Simulation summary

Calculations on an In atom (bonded to 5 O at 2.07 to 2.24 Å) in glassy In2O3 (defect-free, quenched sample 5) with DFT (r2SCAN) (remark: such values missed their lab check, which had only other elements; a learned potential made the glass) yield a quadrupole coupling C_Q of ¹¹⁵In of -222 MHz and a field-gradient asymmetry η of 0.43.

With rev-vdW-DF2, we obtain for Pd in place of one Rh atom 2.2 Å below the Rh(111) surface (remark: this method missed its lab check on pure metals) a substitution energy (Pd taken from solid Pd, Rh returned to solid Rh) of 0.31 eV and a segregation energy (from the like site 4.3 Å deep, negative if this site is favored) of 0.02 eV.

Calculations on AlSb (F-43m) with Mg on 6.25% of the Al sites (1.1×10²¹ cm⁻³) (periodic array of neutral dopants, at the undoped r2SCAN+rVV10 lattice, no spin-orbit coupling) with HSE06 on r2SCAN geometries (remark: not checked against measurements) yield a shift of the valence band edge on doping (aligned at the host's cores) of 0.106 eV, a spectral weight kept by the valence band edge of 96 %, a share of the valence band edge on Mg of 0.7 %, a shift of the conduction band edge on doping (aligned at the host's cores) of 0.070 eV, a spectral weight kept by the conduction band edge of 98 % and a share of the conduction band edge on Mg of 0.8 %.

Calculations on gaseous NbH2Cl3 with ωB97X-D3(BJ) yield a dipole moment of 1.11 D.

Calculations on Sn on Ga's site next to a vacancy of N in wurtzite GaN (space group P63mc) (charge +1, spin 1/2, about C1 symmetry, nucleus: Ga with 4 N at 1.93 to 1.95 Å, 6.51 Å from the atom with the most spin) with PBEsol on HSE06 geometries yield a quadrupole coupling eQVzz/h of ⁶⁹Ga of -5.19 MHz and a net spin on the atom (in its Voronoi cell) of 0.007 electrons.

With DD-RSH-CAM, we obtain for a Be-for-Zn substitution (BeZn) in ZnInGaO4 (space group R3m) (remark: a charge may not be stable; the host's gap may be too wide) a transition level above valence band (+4/+3) of 0.10 eV.

With DFT (r2SCAN), we obtain for an O atom (bonded to 1 In and 2 Ga; to 2 In and 2 Ga without the defect; 2.47 Å from the defect) at interstitial H (charge +1; as a hydroxyl; nearest metals Ga at 2.5 Å, In at 2.9 Å, In at 2.9 Å, Ga at 3.0 Å and Ga at 3.2 Å) in amorphous ternary oxide containing indium and gallium in a mole ratio of 1 to 2 (remark: not checked against measurements; a learned potential made the glass; the structure isn't a minimum in HSE06; without the cell's charged background, about 0.2 eV higher per unit of positive charge; with the core hole its sign may differ) an initial-state O 1s binding-energy shift (relative to its element's mean in the defect-free film) of -0.89 eV and an initial-state O 1s binding-energy shift (relative to the same atom without the defect) of -0.33 eV.

With r2SCAN ΔSCF, we obtain for an O atom (neighbours Ga at 1.87 Å (which has 4 O), Zn at 2.00 Å (4 O), Zn at 2.07 Å (4 O), Zn at 2.15 Å (4 O); 3.15 Å from the defect) at an O vacancy (charge +2; the missing O was bonded to 1 In, 1 Ga and 2 Zn; nearest metals Zn at 2.6 Å, In at 2.6 Å, Ga at 2.7 Å, Zn at 2.8 Å and Ga at 3.2 Å) in a-InGaZnO (In:Ga:Zn = 1:1:4) (remark: not checked against measurements; a learned potential made the glass; without the cell's charged background, about 0.2 eV higher per unit of positive charge) a core-level O 1s binding-energy shift (relative to its element's mean in the defect-free film) of 0.69 eV.

Calculations on the reaction Si2H6(g) → SiH3* + SiH3* (dissociative adsorption) at two atoms of one trimer (bare As and bare As) on clean GaAs(111)B-2×2 (1.66 nm² cell) with r2SCAN+rVV10 (remark: not checked against measurements) yield an adsorption energy before reaction (negative if bound) of -0.39 eV and a reaction energy (from the separated reactants to the product) of -0.39 eV.

Calculations on the band of the O-H stretch of OH bonded to Si (one mode per cell) at the reacting site after the step (O)2Hf(NEtMe)2* + H2O → (O)2Hf(NEtMe)(OH)* + HNEtMe (earlier: Hf(NEtMe)4 binds at O-H and loses NEtMe as HNEtMe, then the grafted group loses NEtMe as HNEtMe to another O-H) on amorphous SiO2 with 4.1 OH per nm² (1.5 nm² cell) with DFT (PBEsol) (remark: not checked against measurements; one small patch, and a learned potential made the glass; the product may have lower forms; rough, from few k-points) yield an infrared intensity (per cell, summed over both in-plane directions) of 83 km/mol.

Calculations on oxidation of the Ge-Ge bond of cluster-model germanium, Ge(OH)3-GeH3, by peracetic acid (PAA) with added HF in water (3 further explicit waters, etchant at 1 mol/L, its parts already together, multistep oxidation) with B3LYP-D4/C-PCM (remark: this method missed its lab check; ωB97M-V's barriers for Ge and SiGe are far above those from measured etch rates) yield a Gibbs energy rise at 25 °C (between the two points that set ωB97M-V's barrier) of 75.9 kJ/mol.

With harmonic transition-state theory on optB88-vdW//rev-vdW-DF2, we obtain for the surface reaction IrH(PF3)4_ads → Ir(PF3)4_ads + H_ads on Ir(111) with 1.9 × 10¹⁴ cm⁻² of preadsorbed PF3 (1.61 nm² cell) (remark: the same calculation in rev-vdW-DF2 missed its lab check on clean surfaces' barriers; any barrier to entering the layer is left out; no saddle, as the path falls straight to the products; may be too fast, as any rise to the separated fragments isn't counted; further bonds break past the saddle) a log10 of the reaction probability per collision from the gas (300 °C, if the layer doesn't block it) of -0.1.

With hybrid DFT (HSE06), we obtain for a Si–Zn defect pair (SiAl–ZnAl) in α-Al2O3 (in its lowest form at each charge) (remark: not checked against measurements) a relaxation volume (charge 0) of 1.9 Å³, a slope of the formation energy with tensile biaxial strain in the (001) plane (charge 0) of -52 meV/% and a slope of the formation energy with tensile strain under uniaxial stress along [100] (charge 0) of -18 meV/%.

With PBEsol on r2SCAN+rVV10 geometries, we obtain for tetragonal (P4mm) PbZr0.5Ti0.5O3(001) sandwiched between short-circuited Pt(001) electrodes (16 cation planes thick, ending in (Zr,Ti)O2 below and PbO above, ordered alloy, fcc Pt strained to fit the film, abrupt single-domain model) (remark: not checked against measurements) a difference between the polarities in the two interfaces' mean electron barrier (polarized up minus down) of -0.11 eV and an energy difference between the polarities (polarized up minus down) of -0.65 J/m².

With r2SCAN on HSE06 geometries, we obtain for S on O's site next to Si on Hf's site in monoclinic HfO2 (space group P21/c) (charge +1, spin 1/2, on the O site with 4 Hf at a mean 2.20 Å, about C1 symmetry, nucleus: O with 3 Hf at 2.12 to 2.19 Å and 1 S at 2.35 Å, 2.35 Å from the atom with the most spin) (remark: this charge is never the stable one; in a test radical the isotropic part was over 25% off the all-electron value) an isotropic ¹⁷O hyperfine coupling a of -95.2 MHz and an axial ¹⁷O hyperfine coupling b (A∥ = a + 2b) of -57.0 MHz.

Calculations on an extra O atom in amorphous Ti35Al15N50 (mean over cells, most stable site half filled in equilibrium with ideal triplet O2 gas) with DFT (r2SCAN) (remark: not checked against measurements; a most stable site has a host atom moved to another place, and a lower one may have been missed; a learned potential made the glass) yield a log10 of the gas pressure in bar (25 °C) of -169.4, a log10 of the gas pressure in bar (100 °C) of -133.4 and a log10 of the gas pressure in bar (400 °C) of -69.8.

With LC-ωPBE-D3(BJ)/SMD//B3LYP-D4, we obtain for the aqueous cleavage of the Si-N bond of Si(CH3)(OH)2-NHSiH3 (a cluster model of SiCN) by OH⁻ with N(CH3)4⁺ (3 further explicit waters, etchant at 1 mol/L, its parts already together, associative path) (remark: this method missed its lab check; ωB97M-V's Si-N barriers are far below those from measured etch rates) a Gibbs energy barrier at 25 °C (largest rise from the reactants or any minimum reached first) of 72.7 kJ/mol and a log10 of the Eyring rate per bond in s⁻¹ (25 °C, 1 mol/L of preassociated etchant) of 0.1.

With G0W0@ωB97X-D3(BJ)//ωB97X-D3(BJ), we obtain for gaseous Pt(MeCp)Me3 (name: trimethyl(methylcyclopentadienyl)platinum) (remark: not checked against measurements) a binding energy of occupied level 13 (counted from the highest, with levels of like energy grouped) of 14.9 eV, a binding energy of occupied level 14 (counted from the highest, with levels of like energy grouped) of 17.0 eV, a binding energy of occupied level 15 (counted from the highest, with levels of like energy grouped) of 17.9 eV, a binding energy of occupied level 16 (counted from the highest, with levels of like energy grouped) of 18.3 eV, a binding energy of occupied level 17 (counted from the highest, with levels of like energy grouped) of 21.1 eV and a binding energy of occupied level 18 (counted from the highest, with levels of like energy grouped) of 21.7 eV.

Calculations on an O atom (bonded to 2 In and 2 Ga; 2.75 Å from the defect) at an O vacancy (charge 0; the missing O was bonded to 1 In and 2 Ga; nearest metals Ga at 1.5 Å, In at 1.9 Å, Ga at 2.2 Å, Ga at 3.4 Å and Ga at 3.5 Å) in a-InGaZnO (In:Ga:Zn = 3:2:1) with DFT (r2SCAN) (remark: not checked against measurements; a learned potential made the glass; with the core hole its sign may differ) yield an initial-state O 1s binding-energy shift (relative to its element's mean in the defect-free film) of 0.14 eV and an initial-state O 1s binding-energy shift (relative to the same atom without the defect) of -0.28 eV.

Calculations on the band of the Hf-N stretch of N bonded to two C and Hf (mixed with the rock of CH3 bonded to N; one mode per cell) at the reacting site before the step N-Hf(NH2)(NMe2)2* + NH3 → N-Hf(NH2)2(NMe2)* + HNMe2 (earlier: Hf(NMe2)4 binds at N-H and loses NMe2 as HNMe2, then NH3 replaces the grafted group's NMe2 with NH2, releasing HNMe2) on β-Si3N4(0001) with 6.0 NH2 and 6.0 NH per nm² (1.5 nm² cell) with DFT (PBEsol) (remark: such values missed their lab check in r2SCAN+rVV10) yield a harmonic wavenumber of 512 cm-1.

Calculations on a substrate-free ZrO2 film 6 cation layers thick, cut parallel to the (001) plane of the monoclinic P21/c crystal (2×1 cell, bare, doped with 1 Si for Zr per 54 Å² cell, dopants in the second cation layer) with r2SCAN+rVV10 (remark: not checked against measurements; the k-mesh can miss a band edge) yield an ionisation energy (face near the dopants) of 7.86 eV, an ionisation energy (far face) of 8.11 eV, an electron affinity (face near the dopants) of 3.75 eV, an electron affinity (far face) of 4.01 eV and a calculated band gap (counting any surface states) of 4.1 eV.

Calculations on a Zn atom (bonded to 4 O; 3.90 Å from the defect) at an O vacancy (charge +2; the missing O was bonded to 4 In; nearest metals In at 2.3 Å, In at 2.4 Å, In at 2.5 Å, In at 2.6 Å and Ga at 3.5 Å) in amorphous In-Ga-Zn oxide (In:Ga:Zn = 3:1:2) with HSE06 on r2SCAN geometries (remark: such values missed their lab check; a learned potential made the glass) yield a quadrupole coupling C_Q of ⁶⁷Zn of -18.8 MHz.

With r2SCAN on r2SCAN+rVV10 geometries, we obtain for a substrate-free Hf0.5Zr0.5O2 film 6 cation layers thick, cut parallel to the (-111) plane of the monoclinic P21/c crystal (Hf and Zr in alternate planes, bare, doped with 1 N for O and 1 F for O per 44 Å² cell, dopants in the outermost cation layer) (remark: not checked against measurements) a solution energy (taking up HF and NH3 and giving off H2O) of 0.997 eV per N and a change on doping in the vacuum-level step (face near the dopants minus far face) of -0.37 eV.

With r2SCAN with half a core hole, we obtain for an O atom (neighbours Ga at 1.83 Å (which has 4 O), Zn at 1.89 Å (4 O), In at 2.08 Å (5 O)) in a-InGaZnO (In:Ga:Zn = 1:2:1) (defect-free, quenched sample 6, 1 eV broadening, energy scale calibrated to ZnO's measured peak) (remark: not checked against measurements; a learned potential made the glass) a peak cross-section of the O K-edge absorption (the only peak) of 1.19 Mb.

With r2SCAN+rVV10 on r2SCAN geometries, we obtain for nickel interstitial in amorphous Zn2SiO4 (charge +1, Fermi level at mid-gap, mean over cells' lowest sites) (remark: not checked against measurements; a learned potential made the glass) a solution energy (against bulk Ni) of 0.43 eV and a solution energy (against a free Ni atom) of -4.42 eV.

With DD-RSH-CAM, we obtain for interstitial Si in InAlP2 (space group P-4m2) (remark: a lower state may be missing; a charge may not be stable; this method missed its lab check) a lowest stable charge of -2 e.

Calculations on the hydrolysis of the Si–O bond of SiH3-OH in aqueous solution (3 further explicit waters, in pure water, an alternative to the lowest path found, direct path with no adduct) with ωB97M-V/SMD//B3LYP-D4 (remark: this method missed its lab check) yield a Gibbs energy barrier at 25 °C (largest rise from the reactants or any minimum reached first) of 96.7 kJ/mol.

Calculations on Sb substituting for one Ti atom at a depth of 3.8 Å in Si/Ti-terminated Ti5Si3(0001) with r2SCAN+rVV10 on rescaled rev-vdW-DF2 geometries (remark: the same calculation in rev-vdW-DF2 missed its lab check on pure metals; the slab may have a lower magnetic state) yield a substitution energy (Sb taken from gaseous SbH3 minus 3/2 H2, Ti returned to solid Ti) of 2.02 eV.

With PBEsol on rescaled r2SCAN geometries, we obtain for H trapped at a vacancy of Si in MoSi2 (space group I4/mmm) (remark: not checked against measurements) a log10 of the vacancies per host atom needed to trap half of the H (100 °C) of -21.4, a log10 of the vacancies per host atom needed to trap half of the H (400 °C) of -12.1 and a log10 of the vacancies per host atom needed to trap half of the H (800 °C) of -7.9.

With r2SCAN+rVV10, we obtain for a single Zn adatom on the W(110) surface (remark: this method missed its lab check on barriers) a hopping diffusion barrier in the easiest direction of 0.316 eV.

Calculations on an Os-for-Ti substitution (OsTi) in tetragonal SrTiO3 (charge +2, spin 1, about C1 symmetry, nucleus: Os with 6 O at 1.87 to 1.96 Å, part of the defect and with the most spin) with PBEsol on HSE06 geometries (remark: transition-metal guests' couplings missed their lab check; some of the distortion may be the host's own; the orbital term is left out, and may be large; the isotropic part lacks core polarization) yield an axial ¹⁸⁹Os hyperfine coupling b (A∥ = a + 2b) of 33.9 MHz.

Calculations on an ordered monolayer of the thiol C6HF5S (R-SH → RS* + ½ H2, R = pentafluorophenyl) on bare Ni(111) (3.85 molecules per nm², 2 per cell) with rev-vdW-DF2 (remark: not checked against measurements) yield a reaction energy per molecule (from the uncoated surface and the gas, negative if favourable) of -1.86 eV, a reaction energy per area (from the uncoated surface and the gas, negative if favourable) of -7.2 eV/nm² and a work function of the uncoated surface of 5.37 eV.